{"compound": "Al impurity at the fcc Rh Σ9 (114)[11̄0] symmetric tilt GB", "system": "occupying Rh lattice sites, 0.82 solutes per nm²", "method": "LAK + Landauer transport", "remark": "the same calculation in r2SCAN missed its lab check on pure metals' clean boundaries; may not be converged", "additional specific resistance due to the solute [fΩ m²]": 0.008, "RA [fΩ m²]": 0.407, "mean electron reflectance [%]": 49.3, "G/A (Landauer) [×10¹⁵ S/m²]": 1.212}
{"compound": "Ru-decorated Σ7(321)/[1̄11] STGB in bcc-Mo", "system": "occupying Mo lattice sites, 1.08 solutes per nm²", "method": "r2SCAN + Landauer transport", "remark": "this method missed its lab check on pure metals' clean boundaries; may not be converged", "additional specific resistance due to the solute [fΩ m²]": 0.015, "RA [fΩ m²]": 0.782, "mean electron reflectance [%]": 48.2, "G/A (Landauer) [×10¹⁵ S/m²]": 0.6168}
{"compound": "O at the Σ9 (221)[1-10] symmetric tilt grain boundary in fcc Ir", "system": "substituting for Ir, 2.25 solute atoms per nm²", "method": "PBEsol + Landauer transport", "remark": "the same calculation in r2SCAN missed its lab check on pure metals' clean boundaries; may not be converged", "additional specific resistance due to the solute [fΩ m²]": 0.077, "RA [fΩ m²]": 0.687, "mean electron reflectance [%]": 57.6, "G/A (Landauer) [×10¹⁵ S/m²]": 0.8386}
{"compound": "Ni substituting for Al at the (112)[11̄0] symmetric tilt grain boundary in θ-CuAl₂", "system": "GB solute coverage = 1.21 atoms nm⁻²", "method": "LAK + Landauer transport", "remark": "the same calculation in r2SCAN missed its lab check on pure metals' clean boundaries; may include another fault beside the boundary; a lower structure may exist; may not be converged", "additional specific resistance due to the solute [fΩ m²]": 0.114, "RA [fΩ m²]": 0.726, "mean electron reflectance [%]": 41.4, "G/A (Landauer) [×10¹⁵ S/m²]": 0.5705}
{"compound": "F at the Σ13(510)[001] symmetric tilt GB in bcc W", "system": "interstitial solute, N/A = 1.3 nm⁻²", "method": "PBEsol + Landauer transport", "remark": "the same calculation in r2SCAN missed its lab check on pure metals' clean boundaries; may not be converged", "additional specific resistance due to the solute [fΩ m²]": 0.422, "RA [fΩ m²]": 1.18, "mean electron reflectance [%]": 53.1, "G/A (Landauer) [×10¹⁵ S/m²]": 0.4510}
{"compound": "Sn on the Al site at the Σ3 (111)[11̄0] symmetric tilt grain boundary of CsCl-type NiAl", "system": "GB solute coverage = 7.04 atoms nm⁻²", "method": "PBEsol + Landauer transport", "remark": "the same calculation in r2SCAN missed its lab check on pure metals' clean boundaries; may not be converged", "additional specific resistance due to the solute [fΩ m²]": -0.051, "RA [fΩ m²]": 0.628, "mean electron reflectance [%]": 40.5, "G/A (Landauer) [×10¹⁵ S/m²]": 0.6446}
{"compound": "Σ7 (321) symmetric tilt boundary about [1̄11] in CsCl-type RuAl with cobalt in place of ruthenium", "system": "GB solute coverage = 1.0 atoms nm⁻²", "method": "PBEsol + Landauer transport", "remark": "the same calculation in r2SCAN missed its lab check on pure metals' clean boundaries; what a magnetic solute adds depends strongly on the functional; the functionals differ on the solute's moment; may not be converged; its magnetic state is unsure", "additional specific resistance due to the solute [fΩ m²]": -0.11, "RA [fΩ m²]": 0.959, "mean electron reflectance [%]": 56.7, "G/A (Landauer) [×10¹⁵ S/m²]": 0.5914}